Computed values

crystal	space group	case	method	volume change [%]
tetragonal Ba2AlTaSe6	P4/mmm, No. 123	at 3 gigapascals	DFT (PBE)	-4.668
tetragonal AsGa2AlN4	P-4m2, No. 115	at 12 gigapascals	DFT (PBEsol)	-6.258
tetragonal PbSnO2Se	I4mm, No. 107	at 3 gigapascals	DFT (PBEsol)	-4.423
tetragonal Sr2TiZrO6	P4/mmm, No. 123	at 6 gigapascals	DFT (PBEsol)	-3.155
trigonal Ge3Ta5C5Sn3	P3m1, No. 156	at 2 gigapascals	rev-vdW-DF2	-1.854
ScAlN2	P3m1	at 10 GPa	DFT (PBEsol)	-9.697
tetragonal SnSi4C5	I-4m2, No. 119	at 15 gigapascals	DFT (PBEsol)	-6.317
orthorhombic Si2GeO6	C222, No. 21	at 7.5 gigapascals	DFT (PBEsol)	-6.006